wurtzite GaN, (Fe_Ga–Vac_N) defect complex, charge +1, spin 5/2, about Cs symmetry, nucleus: Ga with 4 N at 1.94 to 1.96 Å, 3.19 Å from the atom with the most spin, mean of 2 alike | HSE06 | quadrupole coupling eQVzz/h of ⁶⁹Ga: 6.90 MHz | field-gradient asymmetry η: 0.66 | net spin on the atom (in its Voronoi cell): 0.010 electrons | net s spin on the atom (in its PAW sphere): 0.002 electrons | net p spin on the atom (in its PAW sphere): 0.006 electrons | net d spin on the atom (in its PAW sphere): 0.004 electrons